Computed values

formula & space group & case & functional & result \\
\hline
forsterite (magnesium orthosilicate) & Pnma, #62 & - & DFT-PBEsol & longest Mg bond length in the first coordination shell 2.207 angstrom \\
MgZnO$_2$ & Pmn2$_1$, #31 & - & DFT-PBE & longest Mg bond length in the first coordination shell 1.995 angstrom \\
high-temperature clinoenstatite (magnesium metasilicate) & - & +1.5% biaxial strain in the (001) plane & DFT-r2SCAN & longest Mg bond length in the first coordination shell 2.335 angstrom; out-of-plane strain normal to (001) -0.976 % \\